MoLiP2O7 in #4 | r2SCAN+U and HSE06 | elastic constant C44: 59.9 GPa | elastic constant C55: 36.5 GPa | elastic constant C66: 67.4 GPa | elastic constant C15: -24.8 GPa | elastic constant C25: -27.3 GPa | elastic constant C35: -21.8 GPa
MoSrF7 in #4 | r2SCAN+U and HSE06 | elastic constant C44: 29.9 GPa | elastic constant C55: 31.8 GPa | elastic constant C66: 30.0 GPa | elastic constant C15: 5.1 GPa | elastic constant C25: -4.7 GPa | elastic constant C35: 12.5 GPa
InYS2 in #160 | r2SCAN+rVV10 and r2SCAN | elastic constant C11: 80.2 GPa | elastic constant C12: 27.2 GPa | elastic constant C13: 24.8 GPa | elastic constant C33: 83.6 GPa | elastic constant C44: 15.0 GPa | elastic constant C14: -2.0 GPa
C10H10LiNO3 in C2 | r2SCAN+rVV10 and r2SCAN | elastic constant C11: 28.6 GPa | elastic constant C12: 15.6 GPa | elastic constant C13: 11.6 GPa | elastic constant C22: 25.5 GPa | elastic constant C23: 7.6 GPa | elastic constant C33: 21.7 GPa
Cd2HgTe2Se in #36 | r2SCAN+rVV10 and r2SCAN | elastic constant C44: 11.0 GPa | elastic constant C55: 11.0 GPa | elastic constant C66: 11.8 GPa
HgCu2SiTe3S in #8 | r2SCAN+rVV10 and r2SCAN | elastic constant C44: 32.9 GPa | elastic constant C55: 33.2 GPa | elastic constant C66: 16.4 GPa | elastic constant C15: -0.5 GPa | elastic constant C25: -0.7 GPa | elastic constant C35: -3.2 GPa
Rh2NbYSb2 in #31 | r²SCAN | elastic constant C44: 59.3 GPa | elastic constant C55: 62.3 GPa | elastic constant C66: 58.1 GPa
In2CdSe4 in #121 | r2SCAN+rVV10 and r2SCAN | elastic constant C11: 50.4 GPa | elastic constant C12: 36.9 GPa | elastic constant C13: 26.1 GPa | elastic constant C33: 44.0 GPa | elastic constant C44: 21.5 GPa | elastic constant C66: 31.8 GPa
SnTiZr2O8 in #3 | r²SCAN | elastic constant C11: 302 GPa | elastic constant C12: 168 GPa | elastic constant C13: 170 GPa | elastic constant C22: 251 GPa | elastic constant C23: 97.3 GPa | elastic constant C33: 319 GPa
Cu3PS4 in Pmn21 | r²SCAN | elastic constant C44: 33.9 GPa | elastic constant C55: 35.5 GPa | elastic constant C66: 36.0 GPa
ordered CuAlTe0.5S1.5 in #5 | r²SCAN | elastic constant C11: 127 GPa | elastic constant C12: 64.0 GPa | elastic constant C13: 46.7 GPa | elastic constant C22: 107 GPa | elastic constant C23: 60.2 GPa | elastic constant C33: 118 GPa
Sr4Bi6O19 in I23 | r²SCAN | elastic constant C11: 134 GPa | elastic constant C12: 14.0 GPa | elastic constant C44: 19.0 GPa
SrFeRhO6 in P312 | r2SCAN+U and HSE06 | elastic constant C11: 213 GPa | elastic constant C12: 106 GPa | elastic constant C13: 61.2 GPa | elastic constant C33: 113 GPa | elastic constant C44: 40.0 GPa | elastic constant C15: -17.5 GPa
RbAuI4O12 in #5 | r²SCAN | elastic constant C46: -1.3 GPa
Li3AlF6 in Pna21 | r²SCAN | elastic constant C11: 101 GPa | elastic constant C12: 42.6 GPa | elastic constant C13: 32.7 GPa | elastic constant C22: 124 GPa | elastic constant C23: 45.7 GPa | elastic constant C33: 147 GPa
KCd(NO2)3 in R3 | r²SCAN | elastic constant C11: 51.4 GPa | elastic constant C12: 27.5 GPa | elastic constant C13: 28.8 GPa | elastic constant C33: 45.0 GPa | elastic constant C44: 20.0 GPa | elastic constant C14: 7.4 GPa
Er4Na5Si4O16F in #82 | r²SCAN | elastic constant C11: 196 GPa | elastic constant C12: 89.3 GPa | elastic constant C13: 76.8 GPa | elastic constant C33: 235 GPa | elastic constant C44: 57.7 GPa | elastic constant C66: 53.3 GPa
SnTiMn2O6 in #146 | r2SCAN+U and HSE06 | elastic constant C11: 327 GPa | elastic constant C12: 151 GPa | elastic constant C13: 123 GPa | elastic constant C33: 254 GPa | elastic constant C44: 85.6 GPa | elastic constant C14: 1.4 GPa
PdNa2Se2 in #36 | r²SCAN | elastic constant C44: 17.7 GPa | elastic constant C55: 8.0 GPa | elastic constant C66: 13.0 GPa
Al4ZnAs4Se in #160 | r²SCAN | elastic constant C11: 138 GPa | elastic constant C12: 45.6 GPa | elastic constant C13: 37.1 GPa | elastic constant C33: 146 GPa | elastic constant C44: 36.5 GPa | elastic constant C14: -12.4 GPa
Bi2TeSe2 in #160 | r2SCAN+rVV10 and r2SCAN | elastic constant C11: 81.0 GPa | elastic constant C12: 22.4 GPa | elastic constant C13: 19.1 GPa | elastic constant C33: 34.5 GPa | elastic constant C44: 17.5 GPa | elastic constant C14: -9.1 GPa
SnGaBaH in #156 | r²SCAN | elastic constant C11: 107 GPa | elastic constant C12: 21.4 GPa | elastic constant C13: 20.3 GPa | elastic constant C33: 55.1 GPa | elastic constant C44: 32.6 GPa | elastic constant C14: -14.2 GPa
In3GaN4 in Cm | r²SCAN | elastic constant C44: 62.3 GPa | elastic constant C55: 72.2 GPa | elastic constant C66: 58.3 GPa | elastic constant C15: 14.7 GPa | elastic constant C25: -7.6 GPa | elastic constant C35: -5.4 GPa
CsAsF4 in #4 | r²SCAN | elastic constant C11: 23.4 GPa | elastic constant C12: 13.1 GPa | elastic constant C13: 11.5 GPa | elastic constant C22: 21.3 GPa | elastic constant C23: 6.8 GPa | elastic constant C33: 30.5 GPa
AgB2O4 in #122 | r2SCAN and HSE06 | elastic constant C11: 350 GPa | elastic constant C12: 90.8 GPa | elastic constant C13: 97.8 GPa | elastic constant C33: 274 GPa | elastic constant C44: 86.4 GPa | elastic constant C66: 69.0 GPa
CuSm3SiS7 in #173 | r²SCAN | elastic constant C11: 132 GPa | elastic constant C12: 42.8 GPa | elastic constant C13: 52.6 GPa | elastic constant C33: 109 GPa | elastic constant C44: 39.4 GPa
melilite-type Be2Er2GeO7 | r²SCAN | elastic constant C11: 301 GPa | elastic constant C12: 134 GPa | elastic constant C13: 93.4 GPa | elastic constant C33: 305 GPa | elastic constant C44: 77.8 GPa | elastic constant C66: 108 GPa
BeHgS2 in #31 | r²SCAN | elastic constant C44: 41.2 GPa | elastic constant C55: 43.9 GPa | elastic constant C66: 18.5 GPa
BiNiDy in #216 | r²SCAN | elastic constant C11: 187 GPa | elastic constant C12: 41.9 GPa | elastic constant C44: 47.3 GPa
ZnS in #156 | r²SCAN | elastic constant C11: 129 GPa | elastic constant C12: 59.8 GPa | elastic constant C13: 45.2 GPa | elastic constant C33: 148 GPa | elastic constant C44: 30.3 GPa | elastic constant C14: 0.0 GPa
Bi4Au3Y3 in #220 | r2SCAN+rVV10 and r2SCAN | elastic constant C11: 130 GPa | elastic constant C12: 56.4 GPa | elastic constant C44: 40.7 GPa
Ba3V2Se3S4 in P63 | r2SCAN+rVV10 and PBEsol+U | elastic constant C11: 50.2 GPa | elastic constant C12: 29.6 GPa | elastic constant C13: 25.8 GPa | elastic constant C33: 62.6 GPa | elastic constant C44: 20.4 GPa